{"compound": "hexagonal BaIn2O3", "space_group": "P6322", "method": "r2SCAN, with a core hole", "mean O 1s BE (with core hole) [eV]": 529.16, "span of 1s XPS binding energies over all oxygen sites [eV]": 0.00}
{"compound": "tetragonal Rb3BaBi4O12", "space_group": "P4/mmm", "system": "element: O", "method": "r2SCAN, with a core hole", "mean O 1s BE (with core hole) [eV]": 527.69, "span of 1s XPS binding energies over all oxygen sites [eV]": 0.71}
{"compound": "rhombohedral AuScO2", "space_group": "R-3m", "method": "r2SCAN, with a core hole", "mean O 1s BE (with core hole) [eV]": 529.67, "span of 1s XPS binding energies over all oxygen sites [eV]": 0.00}
{"compound": "LiNbO2", "space_group": "P63/mmc", "system": "element: O", "method": "r2SCAN, with a core hole", "mean O 1s BE (with core hole) [eV]": 530.98, "span of 1s XPS binding energies over all oxygen sites [eV]": 0.00}
{"compound": "monoclinic LaAuO2", "space_group": "P2/c", "method": "r2SCAN, with a core hole", "mean O 1s BE (with core hole) [eV]": 529.57, "span of 1s XPS binding energies over all oxygen sites [eV]": 1.00}